Computed values

compound & space group & case & functional & remark & result \\
\hline
monoclinic ZrO2 & P21/c & Li on Zr's site, net spin 1 μB at charge -2 and 0 μB at charge -3 & r2SCAN & one charge is never the lowest (negative U) & mass-weighted structural difference ΔQ = (Σ mi ΔR_i²)^½ between charge states -2 and -3 2.19 amu^½ Å; maximum ionic displacement between the -2 and -3 charge states 0.20 Å \\
4H-SiC & - & V_{C}, at a cubic (k) C lattice site, total spin moment 0 μB in the +2 charge state and 1 μB in the +1 charge state & r2SCAN & - & mass-weighted structural difference ΔQ = (Σ mi ΔR_i²)^½ between charge states +2 and +1 1.55 amu^½ Å; maximum ionic displacement between the +2 and +1 charge states 0.16 Å \\
monoclinic HfO2 & P21/c & P_{O}, O sublattice position coordinated by 3 Hf atoms, mean separation 2.08 Å, total spin magnetization 0 μB (charge state +1), 1 μB (charge state 0) & HISS & it has rearranged away from the named sites; one charge is never the lowest (negative U) & mass-weighted structural difference ΔQ = (Σ mi ΔR_i²)^½ between charge states +1 and 0 5.29 amu^½ Å; maximum ionic displacement between the +1 and 0 charge states 0.57 Å \\
beta-Si3N4 & - & Si_{N}–V_{N} pair, N sites: CN = 3 to Si, d_avg = 1.73 Å, and CN = 3 to Si, d_avg = 1.74 Å, M = 0 μB (q = +2), 1 μB (q = +1), metastable at q = +2 & r2SCAN & - & mass-weighted structural difference ΔQ = (Σ mi ΔR_i²)^½ between charge states +2 and +1 2.14 amu^½ Å; maximum ionic displacement between the +2 and +1 charge states 0.27 Å \\